{"formula": "amorphous In-Ga-Zn-O (In:Ga:Zn = 2:1:3)", "case": "H atom (neighbours Zn at 1.61 Å (which has 3 O), Zn at 1.86 Å (4 O); nearest O at 2.46 and 2.51 Å) at an O vacancy holding one H (charge -1; as H on metal; the missing O was bonded to 2 In and 2 Zn; nearest metals In at 1.4 Å, In at 2.3 Å, Zn at 2.4 Å, Zn at 3.1 Å and Zn at 3.1 Å)", "xc": "r2SCAN", "remark": "such values missed their lab check, which had only other elements; a learned potential made the glass; it may ionize in a larger cell; metals trap two of the electrons, and in HSE06 such forms are almost never as stable as charge +1", "²H QCC (C_Q) [MHz]": 0.048, "EFG asymmetry parameter η": 0.64}
{"formula": "amorphous GaZnO_x (Ga/Zn = 2/1)", "case": "H atom (neighbours Ga at 1.56 Å (which has 3 O); nearest O at 2.60 and 2.62 Å) at an O vacancy holding one H (charge -1; as H on metal; the missing O was bonded to 3 Ga; nearest metals Ga at 1.2 Å, Ga at 1.8 Å, Ga at 2.8 Å, Ga at 2.9 Å and Zn at 3.5 Å)", "xc": "LAK on r2SCAN geometries", "remark": "such values missed their lab check, which had only other elements; a learned potential made the glass; metals trap two of the electrons", "²H QCC (C_Q) [MHz]": 0.082, "EFG asymmetry parameter η": 0.04}
{"formula": "amorphous GaZnO_x (Ga/Zn = 5/1)", "case": "H atom (of a hydroxyl; nearest O at 0.989 and 1.75 Å; its O has Ga at 1.88 Å (which has 5 O), Ga at 2.07 Å (5 O)) at interstitial H (charge -1; as a hydroxyl; nearest metals Ga at 2.3 Å, Ga at 2.6 Å, Ga at 2.7 Å, Zn at 3.0 Å and Ga at 3.2 Å)", "xc": "r2SCAN", "remark": "such values missed their lab check, which had only other elements; a learned potential made the glass; metals trap two of the electrons; includes a lasting rearrangement of the glass", "²H QCC (C_Q) [MHz]": 0.226, "EFG asymmetry parameter η": 0.03}
{"formula": "amorphous InZnO_x (In/Zn = 1/5)", "case": "H atom (of a hydroxyl; nearest O at 1.032 and 1.47 Å; its O has Zn at 1.97 Å (which has 4 O), Zn at 2.01 Å (4 O), Zn at 2.02 Å (4 O)) at interstitial H (charge +1; as a hydroxyl; nearest metals Zn at 2.3 Å, Zn at 2.3 Å, Zn at 2.6 Å, Zn at 2.6 Å and Zn at 2.7 Å)", "xc": "r2SCAN", "remark": "such values missed their lab check, which had only other elements; a learned potential made the glass", "²H QCC (C_Q) [MHz]": 0.129, "EFG asymmetry parameter η": 0.11}
{"formula": "amorphous In-Ga-Zn-O (In:Ga:Zn = 3:2:1)", "case": "H atom (neighbours In at 1.71 Å (which has 4 O); nearest O at 2.51 and 2.81 Å) at an O vacancy with one H 2.8 Å away (charge -1; as H on metal; the missing O was bonded to 4 In; the metals nearest to the vacant site are In at 1.7 Å, In at 2.0 Å, In at 2.2 Å, In at 2.4 Å and Ga at 3.4 Å)", "xc": "r2SCAN", "remark": "such values missed their lab check, which had only other elements; a learned potential made the glass; it may ionize in a larger cell; metals trap two of the electrons, and in HSE06 such forms are almost never as stable as charge +1", "²H QCC (C_Q) [MHz]": 0.062, "EFG asymmetry parameter η": 0.03}
{"formula": "amorphous In-Ga-Zn-O (In:Ga:Zn = 1:4:1)", "case": "H atom (of a hydroxyl; nearest O at 0.988 and 1.81 Å; its O has Ga at 1.91 Å (which has 4 O), Ga at 1.98 Å (4 O)) at interstitial H (charge -1; as a hydroxyl; nearest metals Ga at 2.5 Å, Ga at 2.5 Å, Ga at 2.7 Å, Ga at 2.9 Å and Zn at 2.9 Å)", "xc": "HSE06 on r2SCAN geometries", "remark": "such values missed their lab check, which had only other elements; a learned potential made the glass; metals trap two of the electrons, and in HSE06 such forms are almost never as stable as charge +1; includes a lasting rearrangement of the glass", "²H QCC (C_Q) [MHz]": 0.222, "EFG asymmetry parameter η": 0.12}
{"formula": "amorphous InZnO_x (In/Zn = 2/1)", "case": "H atom (neighbours In at 1.75 Å (which has 4 O), In at 2.45 Å (5 O); nearest O at 2.69 and 2.72 Å) at an O vacancy holding two H (charge 0; as two H on metals; the missing O was bonded to 4 In; nearest metals In at 2.1 Å, In at 2.3 Å, In at 2.4 Å, In at 2.8 Å and Zn at 3.7 Å)", "xc": "LAK on r2SCAN geometries", "remark": "such values missed their lab check, which had only other elements; a learned potential made the glass", "²H QCC (C_Q) [MHz]": 0.062, "EFG asymmetry parameter η": 0.12}
{"formula": "amorphous In-Ga-Zn oxide (In:Ga:Zn = 2:3:1)", "case": "H atom (neighbours Ga at 1.53 Å (which has 3 O); nearest O at 2.59 and 2.81 Å) at an O vacancy with one H 2.5 Å away (charge -1; as H on metal; the missing O was bonded to 2 Ga and 1 Zn; the metals nearest to the vacant site are Ga at 1.4 Å, Zn at 1.6 Å, Ga at 2.9 Å, Ga at 3.4 Å and Zn at 3.4 Å)", "xc": "HSE06 on r2SCAN geometries", "remark": "such values missed their lab check, which had only other elements; a learned potential made the glass; metals trap two of the electrons, and in HSE06 such forms are almost never as stable as charge +1", "²H QCC (C_Q) [MHz]": 0.083, "EFG asymmetry parameter η": 0.05}
{"formula": "amorphous InGaO_x (In/Ga = 1/2)", "case": "H atom (neighbours Ga at 1.65 Å (which has 5 O), Ga at 1.87 Å (5 O); nearest O at 2.40 and 2.52 Å) at interstitial H (charge -1; as H on metal; nearest metals Ga at 1.7 Å, Ga at 1.9 Å, In at 3.3 Å, Ga at 3.4 Å and Ga at 3.4 Å)", "xc": "r2SCAN", "remark": "such values missed their lab check, which had only other elements; a learned potential made the glass; usually not the lowest form at this charge", "²H QCC (C_Q) [MHz]": 0.060, "EFG asymmetry parameter η": 0.41}
{"formula": "amorphous InGaO_x (In/Ga = 3/1)", "case": "H atom (neighbours Ga at 1.73 Å (which has 4 O), In at 2.25 Å (5 O); nearest O at 2.45 and 2.58 Å) at interstitial H (charge -1; as H on metal; nearest metals Ga at 1.7 Å, In at 2.3 Å, Ga at 2.9 Å, Ga at 3.2 Å and In at 3.3 Å)", "xc": "r2SCAN", "remark": "such values missed their lab check, which had only other elements; a learned potential made the glass; usually not the lowest form at this charge", "²H QCC (C_Q) [MHz]": 0.053, "EFG asymmetry parameter η": 0.09}